Simulation summary

compound  symmetry  case  method  remark  result
TiN(001)/amorphous ZrO2/TiN(001) with an excess of 5.2 O atoms nm⁻²  -  Ti atom (bonded to 1 O at 1.97 Å and 5 N at 2.10 to 2.15 Å; 2.0 Å from the defect's centre; in the electrode's outer plane) at an O vacancy (2.0 Å into the amorphous ZrO2 from the electrode's outer plane) in a stack  PBEsol ΔSCF on r2SCAN geometries  atoms' shifts narrowly missed their lab check; one small model of the interface; includes a wider rearrangement of the stack; atoms move off their sites; the defect has rebonded away from its first site  core-level Ti 2p binding-energy shift (relative to the same atom without the defect) -0.13 eV; initial-state part of the Ti 2p shift (relative to the same atom without the defect) -0.17 eV; final-state (screening) part of the Ti 2p shift (relative to the same atom without the defect) 0.04 eV
HfZrO4  Pc  Mg on Hf's site next to Ti on Hf's site, polar orthorhombic phase, Hf and Zr in alternate (001) planes, charge 0, atom: Ti with 6 O at 1.84 to 2.29 Å, part of the defect  r2SCAN ΔSCF  such values missed their lab check, which had only other elements  core-level Ti 2p binding-energy shift (relative to Ti on Hf's site at charge 0) -0.24 eV; initial-state part of the Ti 2p shift (relative to Ti on Hf's site at charge 0) -0.35 eV; final-state (screening) part of the Ti 2p shift (relative to Ti on Hf's site at charge 0) 0.11 eV
monoclinic HfO2  P21/c  N on O's site next to Ti on Hf's site, charge +3, on the O site with 3 Hf at 2.04 to 2.14 Å, atom: Ti with 6 O at 1.91 to 2.51 Å and 1 N at 1.99 Å, part of the defect  r2SCAN ΔSCF  such values missed their lab check, which had only other elements  core-level Ti 2p binding-energy shift (relative to Ti on Hf's site at charge 0) 0.12 eV; initial-state part of the Ti 2p shift (relative to Ti on Hf's site at charge 0) 0.02 eV; final-state (screening) part of the Ti 2p shift (relative to Ti on Hf's site at charge 0) 0.10 eV
monoclinic HfO2(001) between TiN(111) electrodes  -  Ti atom (bonded to 1 H at 1.95 Å, 3 N at 2.03 to 2.10 Å and 1 O at 2.21 Å; bonded to the added H; in the electrode's outer plane) at interstitial H (0.9 Å outside the electrode's outer plane) in a stack  r2SCAN ΔSCF  atoms' shifts narrowly missed their lab check; one small model of the interface  core-level Ti 2p binding-energy shift (relative to the same atom without the defect) 0.02 eV